According to PBEsol on HSE06 geometries, cobalt incorporated on the silicon sublattice in 3C-SiC [F-43m] (3C polytype, charge -1, spin 2, about D2d symmetry, nucleus: Co with 4 C at 1.99 Å, part of the defect and with the most spin) (remark: not a gapped ground state in this method) has a ∫(ρ↑ − ρ↓) dV over the atom's Voronoi cell of 2.282 electrons.

At the PBEsol on HSE06 geometries level, La on Hf's site next to La on Hf's site in monoclinic HfO2 [P21/c] (charge -1, spin 1/2, about C1 symmetry, nucleus: La with 7 O at 2.20 to 2.54 Å, part of the defect, 2.54 Å from the atom with the most spin) (remark: this charge is never the stable one) shows a ∫(ρ↑ − ρ↓) dV over the atom's Voronoi cell of 0.005 electrons.